rev-vdW-DF2 gives the reaction MoCp(CO)2(NO)* → Mo(cyclo[CCHCHCHCH])(CO)2(NO)* + H* on Mo(110) precovered with 11.4 O per nm² (1.75 nm² cell) (remark: the layer has a lower arrangement that the search missed; the layer rearranges into a higher form than its reference, and a lower one may exist) a carbon-hydrogen distance in the activated complex (bond being broken) of 1.43 angstrom, an abs(ν_imag) at the TS, rigid slab of 1025 cm⁻¹, a total net Bader charge of the adsorbed species in the TS geometry of -1.06 e and a ΔE_ZPE‡ for the forward reaction of -0.15 eV. rev-vdW-DF2 gives the reaction Ru(acac)2(CO)2* → Ru(CH3C(O)CC(CH3)O)(acac)(CO)2* + H* on Al-terminated RuAl(100) precovered with 11.2 H per nm² (1.61 nm² cell, acac: acetylacetonate) (remark: the barrier may be far too high, as the path may not begin at the reactant's lowest pose) a carbon-hydrogen distance in the activated complex (bond being broken) of 1.54 angstrom, an abs(ν_imag) at the TS, rigid slab of 1200 cm⁻¹, a total net Bader charge of the adsorbed species in the TS geometry of -2.58 e and a ΔE_ZPE‡ for the forward reaction of -0.16 eV.